Computed values

When phoenicochroite (Pb₂CrO₅) is calculated with r²SCAN, the compression modulus is 41 GPa.